| Formula | Symmetry | Case | Functional | Result |
|---|---|---|---|---|
| tetragonal ordered Sn0.5Ge0.5C7 | P-4m2 | +1% biaxial strain in the (001) plane | MACE-MPA-0 (machine-learned potential) | volume 7.5 Å3/atom |
| tetragonal ordered Hf0.5Zr0.5N | P4/mmm | - | BLYP | density of states within about 0.2 eV of the Fermi energy 0.335 states/eV per atom; ⟨v_F⟩ 9.543 10⁵ m/s |